Computed values

When one impact of a neutral 25 eV He atom on clean W(100) surface (incident along the normal, on a line that passes 1.63 Å from W at the top and 1.06 Å from W 1.5 Å below the top, slab at 0 K) is calculated with r2SCAN molecular dynamics (remark: one trajectory, not a mean), the nearest approach of the impinging particle to any tungsten atom is 1.04 Å and the max. recoil energy (target W atoms) is 1.76 eV.